Calculations on interstitial O in amorphous In-Zn oxide (In:Zn = 2:1) (at a site where it rests at charge 0 as a peroxide ion, with O bonded to In at 2.11 Å, In at 2.23 Å, and O bonded to Zn at 1.97 Å, In at 2.20 Å, Fermi level at the conduction band minimum, against ½O2) with HSE06 (remark: a learned potential made the glass; not checked against measurements, and a related check on crystals missed; a single hole may be bound too weakly; one site in one model) yield a formation energy (charge -1) of 0.74 eV.

With HSE06, we obtain for Ge replacing N (Ge_N) in GaN (gallium nitride) (charge +1, spin 1, about C3v symmetry, nucleus: Ge with 4 Ga at 2.26 to 2.35 Å, part of the defect and with the most spin) (remark: the isotropic part lacks core polarization) an isotropic ⁷³Ge hyperfine coupling a of 14.2 MHz and an axial ⁷³Ge hyperfine coupling b (A∥ = a + 2b) of 14.2 MHz.

Calculations on H2S adsorbed at the bare (110) facet of GaP (not dissociated, surface concentration 0.80E14 cm-2) with HSE06-D3//r²SCAN+rVV10 (remark: the same calculation in r2SCAN+rVV10 missed its lab check) yield an adsorption energy (negative if bound) of -1.05 eV.

With HSE06 (relaxed in HSE06), we obtain for self-trapped holes (a peroxide at charge +2) in amorphous In-Ga-Zn oxide (In:Ga:Zn = 3:2:1) (on atoms within a few Å of an O site at the top of the valence band, originally bonded to Zn at 1.90 Å, Ga at 1.90 Å, Zn at 1.97 Å, In at 2.18 Å) (remark: a learned potential made the glass; not checked against measurements, and a related check on crystals missed; one site in one model; includes a lasting rearrangement of the glass) an effective correlation energy U of -0.29 eV.

With transition-state theory on ωB97M-V//r²SCAN+rVV10, we obtain for butyltrihydroxysilane adsorbed on a-SiO2 with a surface OH coverage of 4.1 per nm² (lateral cell area 1.45 nm², under 10 Pa of gas) (remark: not checked against measurements; one patch of a glass that a learned potential made; the slab has a lower form) a log10 of the equilibrium fractional coverage by the intact molecule, ignoring reactions (250 °C) of -3.7.

With r²SCAN+rVV10, we obtain for polar orthorhombic (Pca21) Hf0.5Zr0.5O2 with B on 6.25% of the cation sites and compensating vacancies on 1.56% of the O sites (stress-free, one quasi-random Hf15Zr15B2O63 cell) an effective coordination number of B of 3.0, a mean bond length of B of 1.382 Å, an effective coordination number of Hf of 6.6, a mean bond length of Hf of 2.126 Å, an effective coordination number of Zr of 6.5 and a mean bond length of Zr of 2.136 Å.

With BEEF-vdW on rev-vdW-DF2 geometries, we obtain for an ordered monolayer of the alkene C13H26 (Si-H* + R-CH=CH2 → Si-CH2CH2R*, R = undecyl) on 2×1 reconstruction of Si(100) with one H at each end of every dimer (areal density 3.38 nm⁻², 2-molecule supercell) (remark: this kind of calculation missed its lab check; such changes were mostly too negative) a change in work function on coating (the step in the vacuum level, with no band bending) of -0.63 eV.

With HSE06 on r²SCAN geometries, we obtain for an In atom (neighbours O at 2.03, 2.17, 2.18, 2.18 and 2.20 Å; nearest metal Zn at 2.77 Å; 2.17 Å from the defect) at an O vacancy (charge +1; the missing O was bonded to 1 In, 1 Ga and 1 Zn; nearest metals Zn at 1.7 Å, Ga at 2.0 Å, In at 2.2 Å, Ga at 2.8 Å and Zn at 3.5 Å) in amorphous In-Ga-Zn oxide (In:Ga:Zn = 2:1:1) (remark: not checked against measurements; a learned potential made the glass; it may ionize in a larger cell; this method's Ga and In couplings were 30 to 70% too small in two measured radicals; the isotropic part lacks core polarization; this form is never the stable one in HSE06) an isotropic ¹¹⁵In hyperfine coupling of 590 MHz, a principal ¹¹⁵In hyperfine value (smallest in size) of 544 MHz, a principal ¹¹⁵In hyperfine value (middle in size) of 546 MHz and a principal ¹¹⁵In hyperfine value (largest in size) of 679 MHz.

Calculations on the reaction SiH3Cl* → SiH3* + Cl* on Si-terminated tetragonal MoSi2(112) precovered with 16.9 Si per nm² (1.24 nm² cell) with harmonic transition-state theory on optB88-vdW//rev-vdW-DF2 (remark: the same calculation in rev-vdW-DF2 missed its lab check on clean surfaces' barriers; the surface itself rearranges; the layer rearranges into a lower form than its reference; the layer has a lower arrangement that the search missed; counts from the reactant's rearranged layer) yield a log10 of the forward rate constant in s⁻¹ (200 °C) of 4.8, a log10 of the forward rate constant in s⁻¹ (300 °C) of 6.0, a log10 of the forward rate constant in s⁻¹ (400 °C) of 6.8 and a log10 of the backward rate constant in s⁻¹ (300 °C, per site at unit coverages) of -5.7.

With r²SCAN on HSE06 geometries, we obtain for a pair made of C replacing N and P replacing Si (C_N–P_Si) in beta-silicon nitride (charge +1, spin 1/2, on the N site with 3 Si at a mean 1.73 Å, about Cs symmetry, nucleus: Si with 4 N at 1.72 to 1.78 Å, 4.28 Å from the atom with the most spin, mean of 2 alike) a net spin on the atom (in its Voronoi cell) of 0.001 electrons.

With r2SCAN, we obtain for an O atom (bonded to 1 In and 2 Ga; 2.88 Å from the defect) at interstitial H (charge -1; as a hydroxyl; nearest metals Ga at 2.4 Å, Zn at 2.8 Å, In at 2.9 Å, Ga at 3.0 Å and Ga at 3.2 Å) in amorphous InGaZnO4 of low density (5.24 g/cm³) (remark: such values missed their lab check; a learned potential made the glass; it may ionize in a larger cell; metals trap two of the electrons, and in HSE06 such forms are almost never as stable as charge +1; includes a lasting rearrangement of the glass) a quadrupole coupling C_Q of ¹⁷O of 4.30 MHz and a field-gradient asymmetry η of 0.66.

Calculations on the aqueous-phase reaction of HF2⁻ with Si(SiH3)2F-SiH3 (Si cluster model) that breaks the Si-Si bond (1 M etchant, 3 more waters treated explicitly, associative channel) with ωB97M-V/SMD//B3LYP-D4 (remark: this method missed its lab check; no saddle was found, so a constrained structure stands in for it) yield a Gibbs energy of the first transition state relative to the separated reactants (Si-F forms, 25 °C) of 42.6 kJ/mol.

With r²SCAN + Boltzmann transport with a constant mean free path, we obtain for Y2ReC2 in Pnma (r²SCAN geometry, b < a < c setting) (remark: not checked against measurements) a transverse orbital magnetoresistance Δρ/ρ (averaged over three axes, with field times mean free path at 100 T nm) of 2.0 %, a transverse orbital magnetoresistance Δρ/ρ (averaged over three axes, with field times mean free path at 1000 T nm) of 42 %, a longitudinal orbital magnetoresistance Δρ/ρ (averaged over three axes, with field times mean free path at 100 T nm) of 0.94 % and a longitudinal orbital magnetoresistance Δρ/ρ (averaged over three axes, with field times mean free path at 1000 T nm) of 19 %.

With r²SCAN+rVV10//rev-vdW-DF2, we obtain for NiCp2 adsorbed on Ni/Si-terminated NiSi(111) (remark: the same calculation in rev-vdW-DF2 missed its lab check on binding energies) a harmonic free energy of adsorption at 10 Pa (200 °C) of -0.29 eV, a harmonic free energy of adsorption at 10 Pa (300 °C) of 0.01 eV and a harmonic free energy of adsorption at 10 Pa (400 °C) of 0.31 eV.

With optB88-vdW//rev-vdW-DF2, we obtain for the reaction CH2C* → CH2* + C* on Sc/Si-terminated ScSi(010) (axes c < a < b) (remark: the same calculation in rev-vdW-DF2 missed its lab check; the program warned about an electronic state) an activation barrier from the adsorbed reactant of 1.71 eV.

Calculations on perovskite PbSnO3 (stress-free, space group R3c, pseudocubic axes a ≤ b ≤ c, single domain at 0 K and fixed strain) with LDA (remark: not checked against measurements; the cell is polar, so this may be a frozen ferroelectric's response) yield a permittivity between fields of ±1 MV/cm (along c) of 51.5, a polarization induced by 1 MV/cm (along c, in the stiffer sense) of 4.05 μC/cm², an energy density stored at 1 MV/cm (along c, in the stiffer sense) of 1.93 J/cm³, a polarization induced by 1 MV/cm (along c, in the softer sense) of 4.89 μC/cm² and an energy density stored at 1 MV/cm (along c, in the softer sense) of 2.52 J/cm³.

Calculations on an ordered monolayer of the thiol C7H8S (R-SH → RS* + ½ H2, R = benzyl) on pristine (111) facet of Cu (areal density 4.55 nm⁻², 2-molecule supercell) with BEEF-vdW on rev-vdW-DF2 geometries (remark: not checked against measurements; without the metal adatoms that real thiolates bind) yield a reaction energy per molecule (from the uncoated surface and the gas, negative if favourable) of -1.13 eV.

Calculations on N at the (10-13)[1-210] symmetric tilt grain boundary in hcp Ru (interstitial, 1.5 solute atoms per nm²) with LAK + Landauer transport (remark: the same calculation in r2SCAN missed its lab check on pure metals' clean boundaries; may not be converged) yield a specific resistance added to the clean boundary's of 0.043 fΩ m², a specific resistance of 0.362 fΩ m², a mean electron reflection probability of 39.0 % and a Landauer conductance per area of 1.080 ×10¹⁵ S/m².

With HSE06 (partly with r²SCAN force constants) + T-matrix and Boltzmann transport, we obtain for P replacing Al (P_Al) in AlSb (aluminum antimonide) (neutral point defects, number density 1·10²⁰ cm⁻³) (remark: the same calculation in r2SCAN missed its lab check; from a small supercell, whose images affect the defect strongly) a lattice thermal conductivity at 300 K (with only the defect's mass change) of 68.1 W/(m K) and a lattice thermal conductivity at 300 K (with only the defect's force-constant change) of 18.4 W/(m K).

Calculations on Sc on Al's site next to interstitial H in wurtzite AlN in P63mc (charge -1, Cs symmetry, local vibrational mode: the 3rd highest of 3) with PBEsol at r²SCAN's lattice yield a harmonic wavenumber of 1253 cm-1.

With r²SCAN+rVV10, we obtain for SrHfO3 perovskite with 2 Y on Hf sites and 1 oxygen vacancy per 8 f.u. (configuration: lowest-energy found, stress: none, space group: Pm) (remark: not checked against measurements) a largest displacement of O from its ideal site of 0.73 Å.

With ωB97M-V in PySCF, we obtain for the gas-phase reaction CoCl2(tmeda) + H2 → CoHCl(tmeda) + HCl (tmeda: tetramethylethylenediamine) (remark: not checked against measurements; the saddle lies below the separated products; oxidative addition wasn't searched) an activation enthalpy at 298 K (one step, from separated reactants) of 124.6 kJ/mol.

Calculations on a pair made of N replacing C and F in an interstitial position (N_C–F_i) in 4H-silicon carbide in P63mc (4H polytype, charge +1, spin 1/2, on the quasi-cubic site of C, about Cs symmetry, nucleus: Si with 4 C at 1.87 to 1.88 Å, 3.94 Å from the atom with the most spin, mean of 2 alike) with DD-PBE0 on HSE06 geometries (remark: this charge is never the stable one; rough, as it's sensitive to the k-mesh; the isotropic part lacks core polarization) yield an isotropic ²⁹Si hyperfine coupling a of -4.65 MHz and an axial ²⁹Si hyperfine coupling b (A∥ = a + 2b) of -1.39 MHz.

With r²SCAN+rVV10, we obtain for Ti(OMe)4 adsorbed on hydroxylated monoclinic HfO2(-111), with 2.3 terminal OH and 2.3 bridging OH per nm² (not dissociated, surface concentration 0.76E14 cm-2) (remark: a bond of the surface opens) a net Bader charge on the adsorbate of -0.04 e and a vacuum level shift on adsorption of -1.25 eV.

With RPBE, we obtain for Mn at the Σ7 (321)[-111] symmetric tilt grain boundary in fcc Rh (one solute atom per 0.81 nm²) (remark: the same calculation in r2SCAN missed its lab check) a segregation energy from a substitutional site in bulk Rh (negative if bound) (most stable site) of -0.04 eV.

With PBEsol, we obtain for wurtzite ZnO co-doped with Li (25% of cation sites) and B (25% of cation sites) (unstressed, disorder represented by a single Zn24Li12B12O48 quasirandom cell) (remark: not checked against measurements) a static permittivity perpendicular to c (at fixed strain) of 8.79 and a static permittivity along c (at fixed strain) of 11.35.

With LAK + Landauer transport, we obtain for Ti at the Σ3 (111)[1-10] symmetric tilt grain boundary in bcc Mo (solute in place of Mo, solute density per area 2.91 nm⁻²) (remark: the same calculation in r2SCAN missed its lab check on pure metals' clean boundaries; the solute hardly binds there; the solute's site lies off the boundary plane; may not be converged) a specific resistance added to the clean boundary's of 0.040 fΩ m², a specific resistance of 0.847 fΩ m², a mean electron reflection probability of 49.6 % and a Landauer conductance per area of 0.5859 ×10¹⁵ S/m².

With r²SCAN+rVV10, we obtain for a substrate-free Hf0.5Zr0.5O2 film 5 cation layers thick, cut parallel to the (011) plane of the monoclinic P21/c crystal (plane-by-plane Hf/Zr ordering, uncovered surfaces) (remark: not checked against measurements) a mean bond length of O bound to 2 cations (at the face with the higher vacuum level) of 2.00 Å, a mean Bader charge of O bound to 2 cations (at the face with the higher vacuum level) of -1.25 e, a mean bond length of O bound to 3 cations (at the face with the higher vacuum level) of 2.20 Å and a mean Bader charge of O bound to 3 cations (at the face with the higher vacuum level) of -1.33 e.

With r²SCAN+SOC + Boltzmann transport with a constant mean free path, we obtain for La7Os4C9 in C2/m (crystal structure from r²SCAN, cell edges b, c, a in order of increasing length) (remark: the same calculation in r2SCAN missed its lab check) an apparent carrier density from the size of the mean Hall coefficient at 295 K of 0.902 ×10²² cm⁻³ and a Hall mobility at 295 K per nm of mean free path of 1.06 cm²/(V s).

With LDA on r²SCAN geometries, we obtain for slip on (110) with slip vector [001] in IrAl in Pm-3m (εzz = +3% (z ∥ plane normal), enthalpy at the corresponding fixed σzz) (remark: not checked against measurements) a unstable stacking fault energy (relaxed only along the normal) of 1199 mJ/m².

With B3LYP-D4/C-PCM, we obtain for the second intermediate in the aqueous cleavage of the Si-N bond of SiF3-N(SiH3)2 (a cluster model of silicon nitride) by water (3 further explicit waters, in pure water, associative path; at this point: adduct) a Si-N distance (bond to the leaving group) of 1.986 Å, a Si-O distance (new bond) of 1.641 Å and an angle between the new bond and the bond to the leaving group of 88 degrees.

With transition-state theory on rev-vdW-DF2//r²SCAN+rVV10, we obtain for the reaction O-H* + MoOCl4 → O-MoOCl3* + HCl on TiN(111), with a full layer of O in the places of the next N, and H on one O in three (0.93 nm² cell, gas at 10 Pa) (remark: this method missed its lab check on sticking probabilities; a lower path may exist; includes a rearrangement of the surface; with estimated vibrations) a log10 of the net rate per site in s⁻¹, ignoring competing reactions (150 °C) of 4.2, a log10 of the net rate per site in s⁻¹, ignoring competing reactions (250 °C) of 4.2, a log10 of the net rate per site in s⁻¹, ignoring competing reactions (350 °C) of 4.1 and a log10 of the net rate per site in s⁻¹, ignoring competing reactions (450 °C) of 4.1.